GFN1-xTB (tight binding) gives SnGeSi12 [R3m] (+0.75% biaxial strain in the (0001) plane) an energy relative to the unstrained structure of 1.216 meV atom⁻¹ and a direction-averaged in-plane stress σip (positive for tension) of 1.177 GPa.
LDA gives Rb2Ca2AsSb [P4mm] (+0.5% biaxial strain in the (001) plane) an energy relative to the unstrained structure of 0.206 meV atom⁻¹ and a direction-averaged in-plane stress σip (positive for tension) of 0.184 GPa.
GFN1-xTB (tight binding) gives monoclinic GeSi₂ [C2/m] (-1.5% strain applied along the [100] axis) an energy relative to the unstrained structure of 1.663 meV atom⁻¹ and a uniaxial stress σ (positive in tension) of -1.554 GPa.
CHGNet 0.3.0 (machine-learned potential) predicts that a two-dimensional (2D) nanosheet of MoSeTe (-0.75% in-plane biaxial strain) has an energy relative to the unstrained structure of 0.886 meV atom⁻¹ and a mean in-plane stress (σxx + σyy)/2 (negative in compression) of -0.451 N/m.